Calculated properties

## SrCdOTe in P6$_3$mc, with the lattice vectors of SrZnOTe
PBEsol results
calculated lowest direct bandgap: 1.357 eV

## RbK₂Bi in Fm3̄m, no. 225
HSE06 results
calculated lowest direct bandgap: 0.679 eV